Computed values

| Crystal | Symmetry | Case | Functional | Magnetic moment of Zr [μB] | Relaxation volume [Å³] | Shortest Zr-Ta distance [Å] | Shortest Zr-Al distance [Å] |
|---|---|---|---|---|---|---|---|
| Ta<sub>2</sub>AlC | P6<sub>3</sub>/mmc | substitutional Zr on the Al site (ZrAl) | r2SCAN meta-GGA | 0 | 8.6 | 2.92 | 3.05 |